Simulation summary

Ba2SrLaRu2Nb2O12 (space group P4_2/nnm) by DFT (r2SCAN) → volume 13.0 Å³ per atom
BaGa4O7 (space group P6_3/m) by hybrid DFT (HSE06) → calculated least direct gap 4.95 eV, calculated band gap with spin-orbit coupling 4.89 eV
Sc5Zr5N4 (space group P-3m1) by DFT (r2SCAN) → bulk modulus 122 GPa
CsGdF4 (space group Pnma) by DFT (r2SCAN) (remark: the magnetic order is undecided) → net moment 1.17 μB per atom
LaAgPd5ThS8 (space group Pmmm) by DFT (r2SCAN) → energy of formation -1.09 eV per atom
YAH (yttrium orthoaluminate) by hybrid DFT (HSE06) → calculated band gap 5.35 eV
SrLaAsTe (space group R3m), (11-20) surface by DFT (r2SCAN) → adsorption energy of whole H2 in r2SCAN -0.19 eV
Bi2In7Se12 (space group R-3m), no spin by r2SCAN+rVV10 → volume 28.8 Å³ per atom
NaTiW5Si12N24 (space group Pmm2) by r2SCAN+rVV10 → density 5.75 g/cm³, energy above competing phases 43 meV/atom, cohesive energy 6.32 eV/atom, states at Fermi level 0.07 per eV per atom
NbMnCo2 (space group Fm-3m), (111) surface by DFT (r2SCAN) → surface energy 2.82 J/m²
thortveitite-type magnesium pyroarsenate by an optimally tuned hybrid with spin-orbit coupling → calculated band gap 7.12 eV
LiCu2Te2 (space group Pmma), (001) surface, slab: large by DFT (r2SCAN) → adsorption energy of H by r2SCAN 0.51 eV
ReFeP (space group Pnma), (100) surface, spin-unpolarized by DFT (r2SCAN) → surface energy 2.97 J/m²
LiZr3Ni2N (space group Fd-3m) by DFT-PBEsol → energy of formation -0.71 eV per atom
BaLa3Ga4 (space group P2_1/m) by r2SCAN+rVV10 → density 5.96 g/cm³, energy above competing phases 41 meV/atom, cohesive energy 3.99 eV/atom, states at Fermi level 0.61 per eV per atom
CeThZr4N8 (space group Amm2) by DFT (r2SCAN) → bulk modulus 207 GPa
Y5RhSn4 (space group Cmcm) by DFT (r2SCAN) → shear modulus 36 GPa, Young's modulus 91 GPa
3R-molybdenum disulfide (space group R3m) by rev-vdW-DF2 → density 4.96 g/cm³, energy above competing phases -291 meV/atom [experimental value: density 5.0098 g/cm³ (3R, single crystal)]
Mg4Ti3N6 (space group R-3m) by DFT (r2SCAN) → volume 10.6 Å³ per atom
Sr2Rh3 (space group Cmce), (010) surface, slab: large by BEEF-vdW, on RPBE's structures → adsorption energy of H by BEEF-vdW -0.49 eV, adsorption energy of CH3 by BEEF-vdW 0.43 eV, adsorption energy of H less that of CH3 by BEEF-vdW -0.93 eV
Hf9Ti11Si12 (space group P-62m), interstitial N by DFT (r2SCAN) → binding energy of one added N atom 4.09 eV, volume that one added N atom takes up -1.5 Å³
Co5Pt4 (space group I4/mmm), (107) surface by DFT (r2SCAN) → surface energy 1.94 J/m²
TiGe2F8 (space group P2_1/c) by derived from HSE06, and from the study of self-trapping (r2SCAN+rVV10, with the carrier's self-interaction removed), with any spin-orbit correction → calculated band gap, with any spin-orbit shift, less the depth of the self-trapped hole's level 0.94 eV
Mg4TeSe3 (space group R-3m) by DFT (r2SCAN) → bulk modulus 61 GPa